DFT results

Formula & Symmetry & Functional & Formation enthalpy [eV per atom] \\
\hline
Ti$_{7}$MoN$_{8}$ & Fm$\bar{3}$m, cubic & r2SCAN & -1.75 \\
(OF$_{2}$)(PF$_{5}$) & C2/m, monoclinic & r2SCAN+rVV10 & -1.89 \\